We ran r²SCAN-D4/SMD//B3LYP-D4 with no outer waters on the aqueous conversion of [Fe(C3H5NO2S)(H2O)3]⁺ (octahedral, sextet, ligand bound by 1 amine N, 1 carboxyl O and 1 thiol S) to [Fe(C3H5NO2S)(H2O)4]⁺ (octahedral, sextet, ligand bound by 1 carboxyl O and 1 thiol S) (balanced by liquid water; ligand, in any protonation state: L-cysteinate) (remark: not checked against measurements; a ligand is largely a radical, so the oxidation state is only formal) and found that its standard Gibbs free energy change at 25 °C is 17.5 kJ/mol.
When the aqueous conversion of [CeBr(H2O)8]²⁺ (tricapped trigonal prismatic, doublet) to [CeBr(H2O)6]²⁺ (pentagonal bipyramidal, doublet) (balanced by liquid water) is calculated with LC-ωPBE-D3(BJ)/SMD//B3LYP-D4 with no outer waters (remark: not checked against measurements), the standard Gibbs free energy change at 25 °C is 8.4 kJ/mol.
We ran r²SCAN-D4/SMD//B3LYP-D4 with no outer waters on the aqueous conversion of [Sc(NH2OH)(H2O)6]³⁺ (capped octahedral, singlet, ligand bound by 1 O on N, protonated at amine N) to [Sc(NH2OH)(H2O)5]³⁺ (octahedral, singlet, ligand bound by 1 O on N, protonated at amine N) (balanced by liquid water; ligand, in any protonation state: hydroxylamine) (remark: not checked against measurements) and found that its standard Gibbs free energy change at 25 °C is 4.8 kJ/mol.
We ran LC-ωPBE-D3(BJ)/SMD//B3LYP-D4 with no outer waters on the conversion of singlet octahedral [SnF(OH)3(H2O)2] to singlet trigonal bipyramidal [SnF(OH)3(H2O)] in aqueous solution (balanced by liquid water) (remark: not checked against measurements) and found that its standard Gibbs free energy change at 25 °C is 8.9 kJ/mol.